- clean C54-TiSi2(001) slab, surface Ti atom (bonded to 8 Si, and to C of the adsorbate; level with the adsorbate-free surface's top heavy atom) beside intact adsorbed pyridine, adsorption density 0.64 nm⁻²: r2SCAN on r2SCAN+rVV10 geometries (remark: the thin slab distorts; the surface is metastable, as it has a lower form) Q_Bader of Ti (ground state) 1.26 e, net Bader charge of the core-ionized titanium atom, core-hole charge included 0.87 e
- bare (100) face of TiN, surface Ti atom (bonded to 5 N, and to Cl of the adsorbate; 0.1 Å above the adsorbate-free surface's top heavy atom) beside reacted HCl (split into Cl (on Ti) and H (on Ti)), adsorption density 0.86 nm⁻²: r2SCAN on r2SCAN+rVV10 geometries (remark: other products may be lower) Q_Bader of Ti (ground state) 1.94 e, net Bader charge of the core-ionized titanium atom, core-hole charge included 1.56 e